Simulation summary

| Compound | Space group | Functional | Remark | Mixing energy relative to CsGeTeS2 and CsGeSeS2 in the P1 structure [meV atom⁻¹] |
|---|---|---|---|---|
| triclinic Cs2Ge2TeSeS4 | P1, No. 1 | HSE06 | doubtful: it includes the strain energy of another functional's geometry | -2.806 |